Relaxed structures from a DFT study of CH3Cl adsorbed on Al-terminated Ni2Al3(10-11)

They can include metastable forms and reference structures, such as a clean host or a free molecule. Learned potentials proposed many of the starting structures, and made any amorphous part.

A slab (Al60CClH3Ni30), relaxed in rev-vdW-DF2 with the first 50 atoms held:
95
Lattice="11.7163 0 0 -5.5533 10.3166 0 0 0 25" pbc="T T F"
Al 5.361 1.13 6
Al 1.908 3.193 6
Al -1.546 5.256 6
Al 6.716 7.32 6
Al 3.262 9.383 6
Al 2.685 0.572 6.107
Al 8.154 1.882 6.054
Al -0.769 2.635 6.107
Al 4.7 3.946 6.054
Al 7.493 4.698 6.107
Al 1.246 6.009 6.054
Al 4.039 6.762 6.107
Al -2.208 8.072 6.054
Al 0.585 8.825 6.107
Al 6.055 10.136 6.054
Ni 9.837 0.777 7.418
Ni 6.383 2.841 7.418
Ni 2.929 4.904 7.418
Ni -0.524 6.967 7.418
Ni -3.978 9.031 7.418
Ni 7.162 0.221 7.528
Ni 3.708 2.284 7.528
Ni 0.254 4.348 7.528
Ni -3.2 6.411 7.528
Ni 5.063 8.474 7.528
Al 2.598 0.427 8.839
Al -0.856 2.49 8.839
Al 7.407 4.553 8.839
Al 3.953 6.617 8.839
Al 0.499 8.68 8.839
Al 5.391 1.179 8.892
Al 8.184 1.932 8.946
Al 1.937 3.243 8.892
Al 4.73 3.995 8.946
Al -1.517 5.306 8.892
Al 1.276 6.059 8.946
Al 6.746 7.369 8.892
Al -2.178 8.122 8.946
Al 3.292 9.433 8.892
Al 6.085 10.185 8.946
Ni 7.074 0.074 10.257
Ni 3.62 2.138 10.257
Ni 0.166 4.201 10.257
Ni -3.287 6.264 10.257
Ni 4.975 8.328 10.257
Ni 0.945 1.582 10.366
Ni 9.207 3.645 10.366
Ni 5.753 5.708 10.366
Ni 2.299 7.771 10.366
Ni -1.155 9.835 10.366
Al 8.103 1.8 11.638
Al 4.651 3.861 11.634
Al 1.196 5.925 11.635
Al -2.255 7.988 11.638
Al 6.004 10.05 11.645
Al 2.61 0.447 11.714
Al -0.843 2.51 11.714
Al 7.42 4.581 11.722
Al 3.961 6.631 11.706
Al 0.517 8.705 11.722
Al 5.412 1.218 11.768
Al 1.96 3.281 11.772
Al -1.493 5.343 11.768
Al 6.775 7.409 11.764
Al 3.312 9.476 11.766
Ni 0.83 1.389 13.212
Ni 9.092 3.458 13.202
Ni 5.629 5.517 13.212
Ni 2.191 7.572 13.213
Ni -1.264 9.645 13.202
Ni 9.887 0.857 13.263
Ni 6.433 2.913 13.26
Ni 2.977 4.983 13.261
Ni -0.483 7.045 13.26
Ni -3.931 9.112 13.263
Al 7.992 1.606 14.416
Al 4.521 3.632 14.392
Al 1.056 5.704 14.393
Al -2.373 7.799 14.416
Al 5.879 9.84 14.427
Al 2.732 0.639 14.469
Al 5.364 1.09 14.474
Al -0.732 2.707 14.47
Al 1.892 3.168 14.482
Al 7.513 4.748 14.485
Al -1.582 5.24 14.473
Al 4.073 6.815 14.482
Al 6.714 7.29 14.459
Al 0.621 8.867 14.485
Al 3.238 9.366 14.462
Cl 3.691 6.152 17.009
H 5.604 7.371 17.726
H 4.116 8.394 17.679
C 4.54 7.43 17.977
H 4.352 7.205 19.031

A slab (Al60CClH3Ni30), relaxed in rev-vdW-DF2 with the first 50 atoms held:
95
Lattice="11.7163 0 0 -5.5533 10.3166 0 0 0 25" pbc="T T F"
Al 5.361 1.13 6
Al 1.908 3.193 6
Al -1.546 5.256 6
Al 6.716 7.32 6
Al 3.262 9.383 6
Al 2.685 0.572 6.107
Al 8.154 1.882 6.054
Al -0.769 2.635 6.107
Al 4.7 3.946 6.054
Al 7.493 4.698 6.107
Al 1.246 6.009 6.054
Al 4.039 6.762 6.107
Al -2.208 8.072 6.054
Al 0.585 8.825 6.107
Al 6.055 10.136 6.054
Ni 9.837 0.777 7.418
Ni 6.383 2.841 7.418
Ni 2.929 4.904 7.418
Ni -0.524 6.967 7.418
Ni -3.978 9.031 7.418
Ni 7.162 0.221 7.528
Ni 3.708 2.284 7.528
Ni 0.254 4.348 7.528
Ni -3.2 6.411 7.528
Ni 5.063 8.474 7.528
Al 2.598 0.427 8.839
Al -0.856 2.49 8.839
Al 7.407 4.553 8.839
Al 3.953 6.617 8.839
Al 0.499 8.68 8.839
Al 5.391 1.179 8.892
Al 8.184 1.932 8.946
Al 1.937 3.243 8.892
Al 4.73 3.995 8.946
Al -1.517 5.306 8.892
Al 1.276 6.059 8.946
Al 6.746 7.369 8.892
Al -2.178 8.122 8.946
Al 3.292 9.433 8.892
Al 6.085 10.185 8.946
Ni 7.074 0.074 10.257
Ni 3.62 2.138 10.257
Ni 0.166 4.201 10.257
Ni -3.287 6.264 10.257
Ni 4.975 8.328 10.257
Ni 0.945 1.582 10.366
Ni 9.207 3.645 10.366
Ni 5.753 5.708 10.366
Ni 2.299 7.771 10.366
Ni -1.155 9.835 10.366
Al 8.107 1.797 11.643
Al 4.648 3.862 11.64
Al 1.198 5.923 11.64
Al -2.26 7.99 11.643
Al 2.608 0.441 11.707
Al -0.846 2.507 11.71
Al 7.419 4.575 11.714
Al 3.97 6.645 11.723
Al 0.512 8.7 11.712
Al 6 10.047 11.655
Al 5.415 1.22 11.77
Al 1.958 3.278 11.776
Al -1.492 5.346 11.77
Al 6.776 7.41 11.763
Al 3.312 9.476 11.766
Ni 0.833 1.393 13.204
Ni 9.092 3.465 13.199
Ni 5.637 5.52 13.197
Ni 2.189 7.581 13.196
Ni -1.257 9.648 13.198
Ni 9.899 0.852 13.275
Ni 6.438 2.92 13.272
Ni 2.975 4.979 13.268
Ni -0.48 7.053 13.271
Ni -3.941 9.122 13.274
Al 2.743 0.648 14.449
Al 8 1.593 14.416
Al 4.531 3.655 14.414
Al 1.071 5.724 14.413
Al -2.387 7.8 14.415
Al 5.365 1.102 14.475
Al -0.732 2.717 14.457
Al 1.89 3.169 14.485
Al 7.527 4.775 14.471
Al -1.571 5.245 14.474
Al 4.063 6.802 14.494
Al 6.678 7.313 14.454
Al 0.639 8.891 14.468
Al 3.276 9.344 14.462
Al 5.919 9.907 14.5
Cl 0.112 0.172 17.058
H 6.307 8.185 17.662
H 4.638 8.868 17.663
C 5.679 9.031 17.961
H 5.775 9.259 19.026

A slab (Al60CClH3Ni30), relaxed in rev-vdW-DF2 with the first 50 atoms held:
95
Lattice="11.7163 0 0 -5.5533 10.3166 0 0 0 25" pbc="T T F"
Al 5.361 1.13 6
Al 1.908 3.193 6
Al -1.546 5.256 6
Al 6.716 7.32 6
Al 3.262 9.383 6
Al 2.685 0.572 6.107
Al 8.154 1.882 6.054
Al -0.769 2.635 6.107
Al 4.7 3.946 6.054
Al 7.493 4.698 6.107
Al 1.246 6.009 6.054
Al 4.039 6.762 6.107
Al -2.208 8.072 6.054
Al 0.585 8.825 6.107
Al 6.055 10.136 6.054
Ni 9.837 0.777 7.418
Ni 6.383 2.841 7.418
Ni 2.929 4.904 7.418
Ni -0.524 6.967 7.418
Ni -3.978 9.031 7.418
Ni 7.162 0.221 7.528
Ni 3.708 2.284 7.528
Ni 0.254 4.348 7.528
Ni -3.2 6.411 7.528
Ni 5.063 8.474 7.528
Al 2.598 0.427 8.839
Al -0.856 2.49 8.839
Al 7.407 4.553 8.839
Al 3.953 6.617 8.839
Al 0.499 8.68 8.839
Al 5.391 1.179 8.892
Al 8.184 1.932 8.946
Al 1.937 3.243 8.892
Al 4.73 3.995 8.946
Al -1.517 5.306 8.892
Al 1.276 6.059 8.946
Al 6.746 7.369 8.892
Al -2.178 8.122 8.946
Al 3.292 9.433 8.892
Al 6.085 10.185 8.946
Ni 7.074 0.074 10.257
Ni 3.62 2.138 10.257
Ni 0.166 4.201 10.257
Ni -3.287 6.264 10.257
Ni 4.975 8.328 10.257
Ni 0.945 1.582 10.366
Ni 9.207 3.645 10.366
Ni 5.753 5.708 10.366
Ni 2.299 7.771 10.366
Ni -1.155 9.835 10.366
Al 8.107 1.797 11.643
Al 4.648 3.862 11.64
Al 1.198 5.923 11.64
Al -2.26 7.99 11.643
Al 2.608 0.441 11.706
Al -0.846 2.508 11.711
Al 7.419 4.575 11.714
Al 3.97 6.645 11.724
Al 0.512 8.7 11.712
Al 6 10.047 11.655
Al 5.415 1.22 11.771
Al 1.958 3.278 11.775
Al -1.492 5.346 11.77
Al 6.776 7.41 11.762
Al 3.312 9.476 11.767
Ni 0.833 1.393 13.203
Ni 9.092 3.465 13.199
Ni 5.637 5.52 13.198
Ni 2.19 7.581 13.196
Ni -1.257 9.648 13.198
Ni 9.899 0.851 13.275
Ni 6.438 2.92 13.273
Ni 2.975 4.979 13.268
Ni -0.48 7.053 13.271
Ni -3.941 9.122 13.274
Al 2.744 0.649 14.448
Al 8.001 1.593 14.416
Al 4.53 3.654 14.414
Al 1.072 5.726 14.413
Al -2.388 7.798 14.414
Al 5.365 1.101 14.476
Al -0.733 2.715 14.459
Al 1.889 3.17 14.485
Al 7.527 4.776 14.471
Al -1.569 5.244 14.474
Al 4.062 6.801 14.495
Al 6.677 7.313 14.453
Al 0.639 8.891 14.468
Al 3.277 9.344 14.463
Al 5.92 9.909 14.5
Cl 0.111 0.175 17.058
H 6.44 8.196 17.671
H 4.732 8.778 17.655
C 5.759 9.003 17.961
H 5.832 9.24 19.026

A slab (Al60CClH3Ni30), relaxed in rev-vdW-DF2 with the first 50 atoms held:
95
Lattice="11.7163 0 0 -5.5533 10.3166 0 0 0 25" pbc="T T F"
Al 5.361 1.13 6
Al 1.908 3.193 6
Al -1.546 5.256 6
Al 6.716 7.32 6
Al 3.262 9.383 6
Al 2.685 0.572 6.107
Al 8.154 1.882 6.054
Al -0.769 2.635 6.107
Al 4.7 3.946 6.054
Al 7.493 4.698 6.107
Al 1.246 6.009 6.054
Al 4.039 6.762 6.107
Al -2.208 8.072 6.054
Al 0.585 8.825 6.107
Al 6.055 10.136 6.054
Ni 9.837 0.777 7.418
Ni 6.383 2.841 7.418
Ni 2.929 4.904 7.418
Ni -0.524 6.967 7.418
Ni -3.978 9.031 7.418
Ni 7.162 0.221 7.528
Ni 3.708 2.284 7.528
Ni 0.254 4.348 7.528
Ni -3.2 6.411 7.528
Ni 5.063 8.474 7.528
Al 2.598 0.427 8.839
Al -0.856 2.49 8.839
Al 7.407 4.553 8.839
Al 3.953 6.617 8.839
Al 0.499 8.68 8.839
Al 5.391 1.179 8.892
Al 8.184 1.932 8.946
Al 1.937 3.243 8.892
Al 4.73 3.995 8.946
Al -1.517 5.306 8.892
Al 1.276 6.059 8.946
Al 6.746 7.369 8.892
Al -2.178 8.122 8.946
Al 3.292 9.433 8.892
Al 6.085 10.185 8.946
Ni 7.074 0.074 10.257
Ni 3.62 2.138 10.257
Ni 0.166 4.201 10.257
Ni -3.287 6.264 10.257
Ni 4.975 8.328 10.257
Ni 0.945 1.582 10.366
Ni 9.207 3.645 10.366
Ni 5.753 5.708 10.366
Ni 2.299 7.771 10.366
Ni -1.155 9.835 10.366
Al 4.653 3.86 11.643
Al 1.194 5.926 11.64
Al -2.256 7.986 11.64
Al 6.002 10.053 11.643
Al 2.611 0.447 11.713
Al 8.101 1.793 11.655
Al -0.846 2.505 11.708
Al 7.416 4.569 11.708
Al 3.964 6.638 11.713
Al 0.516 8.709 11.723
Al 5.412 1.224 11.765
Al 1.961 3.284 11.77
Al -1.496 5.341 11.776
Al 6.771 7.41 11.77
Al 3.321 9.472 11.764
Ni 0.842 1.395 13.198
Ni 9.095 3.457 13.204
Ni 5.638 5.529 13.199
Ni 2.184 7.584 13.197
Ni -1.265 9.644 13.197
Ni 9.874 0.868 13.274
Ni 6.446 2.916 13.274
Ni 2.984 4.984 13.271
Ni -0.479 7.043 13.269
Ni -3.934 9.117 13.271
Al 4.546 3.657 14.415
Al 1.078 5.719 14.414
Al -2.383 7.786 14.413
Al 5.874 9.863 14.415
Al 2.738 0.638 14.469
Al 5.375 1.092 14.459
Al 8.019 1.655 14.5
Al -0.712 2.709 14.452
Al 1.91 3.166 14.475
Al 7.532 4.783 14.452
Al -1.562 5.231 14.486
Al 4.073 6.84 14.47
Al 6.691 7.309 14.475
Al 0.609 8.865 14.494
Al 3.222 9.377 14.458
Cl 8.373 2.243 17.055
H 6.535 0.857 17.664
H 2.546 10.276 17.671
C 7.587 0.882 17.963
H 7.71 1.103 19.028

A slab (Al60CClH3Ni30), relaxed in rev-vdW-DF2 with the first 50 atoms held:
95
Lattice="11.7163 0 0 -5.5533 10.3166 0 0 0 25" pbc="T T F"
Al 5.361 1.13 6
Al 1.908 3.193 6
Al -1.546 5.256 6
Al 6.716 7.32 6
Al 3.262 9.383 6
Al 2.685 0.572 6.107
Al 8.154 1.882 6.054
Al -0.769 2.635 6.107
Al 4.7 3.946 6.054
Al 7.493 4.698 6.107
Al 1.246 6.009 6.054
Al 4.039 6.762 6.107
Al -2.208 8.072 6.054
Al 0.585 8.825 6.107
Al 6.055 10.136 6.054
Ni 9.837 0.777 7.418
Ni 6.383 2.841 7.418
Ni 2.929 4.904 7.418
Ni -0.524 6.967 7.418
Ni -3.978 9.031 7.418
Ni 7.162 0.221 7.528
Ni 3.708 2.284 7.528
Ni 0.254 4.348 7.528
Ni -3.2 6.411 7.528
Ni 5.063 8.474 7.528
Al 2.598 0.427 8.839
Al -0.856 2.49 8.839
Al 7.407 4.553 8.839
Al 3.953 6.617 8.839
Al 0.499 8.68 8.839
Al 5.391 1.179 8.892
Al 8.184 1.932 8.946
Al 1.937 3.243 8.892
Al 4.73 3.995 8.946
Al -1.517 5.306 8.892
Al 1.276 6.059 8.946
Al 6.746 7.369 8.892
Al -2.178 8.122 8.946
Al 3.292 9.433 8.892
Al 6.085 10.185 8.946
Ni 7.074 0.074 10.257
Ni 3.62 2.138 10.257
Ni 0.166 4.201 10.257
Ni -3.287 6.264 10.257
Ni 4.975 8.328 10.257
Ni 0.945 1.582 10.366
Ni 9.207 3.645 10.366
Ni 5.753 5.708 10.366
Ni 2.299 7.771 10.366
Ni -1.155 9.835 10.366
Al 8.107 1.797 11.643
Al 4.648 3.862 11.64
Al 1.198 5.923 11.64
Al -2.26 7.99 11.643
Al 2.608 0.442 11.708
Al -0.847 2.506 11.709
Al 7.419 4.575 11.713
Al 3.97 6.645 11.723
Al 0.512 8.7 11.713
Al 6.001 10.046 11.655
Al 5.415 1.22 11.77
Al 1.958 3.278 11.776
Al -1.492 5.346 11.77
Al 6.775 7.409 11.764
Al 3.312 9.477 11.765
Ni 0.833 1.394 13.204
Ni 9.092 3.465 13.199
Ni 5.638 5.521 13.197
Ni 2.19 7.581 13.197
Ni -1.257 9.648 13.198
Ni 9.9 0.852 13.275
Ni 6.438 2.92 13.272
Ni 2.975 4.979 13.269
Ni -0.48 7.053 13.271
Ni -3.941 9.121 13.273
Al 8 1.593 14.415
Al 4.531 3.655 14.414
Al 1.071 5.723 14.413
Al -2.388 7.8 14.415
Al 2.742 0.646 14.451
Al 5.364 1.102 14.475
Al -0.731 2.719 14.454
Al 1.892 3.168 14.485
Al 7.527 4.776 14.47
Al -1.571 5.246 14.475
Al 4.063 6.801 14.494
Al 6.677 7.314 14.457
Al 0.639 8.892 14.469
Al 3.277 9.344 14.461
Al 5.92 9.908 14.5
Cl 0.12 0.177 17.055
H 6.121 8.199 17.675
H 4.515 9.02 17.665
C 5.565 9.097 17.965
H 5.675 9.324 19.029
